Simulation summary

[PBEsol] Ba2PdWO6 in Fm-3m, #225: formation energy from the elements = -2.25 eV/atom
[PET-OMAD-S (machine-learned potential)] GaBPSb in R3m, #160: formation energy from the elements = -0.05 eV/atom
[PET-OMat-S (machine-learned potential)] PdNiSi2 in P21/m: formation energy from the elements = -0.46 eV/atom
[PBE+D3(BJ)] NbMo3S6Se2 in Pm, #6: formation energy from the elements = -0.95 eV/atom
[PBE] ScBi2AlO6 in P-6m2, #187: formation energy from the elements = -2.08 eV/atom
[PBE] SnCdSeTe in P4/mmm, #123: formation energy from the elements = -0.36 eV/atom
[r2SCAN+rVV10] Sb2Se2Te in R-3m, #166: formation energy from the elements = -0.19 eV/atom
[PBEsol] H2CdSnO4 in Pm: formation energy from the elements = -1.38 eV/atom
[BLYP] PZT 50/50 (Pb2ZrTiO6) in Pmm2, #25 (remark: doubtful: it relaxed to a cell whose proportions differ from the given one's by over 8%): formation energy from the elements = -2.66 eV/atom
[PBEsol] MgZnO2 in P3m1, P3m1 order with 17% unlike pairs: formation energy from the elements = -2.07 eV/atom
[SevenNet-0 (machine-learned potential)] Ba2RuNbO6 in Pmmm: formation energy from the elements = -2.36 eV/atom
[PET-OMat-S (machine-learned potential)] CoCuAl in I4mm, #107: formation energy from the elements = -0.21 eV/atom